First-principles data

AuZn3 (I4/mmm); PBEsol; formation enthalpy -0.15 eV atom⁻¹ [experiment: AuZn3 (Pm-3n): formation enthalpy -93.8 kJ/mol (298 K)]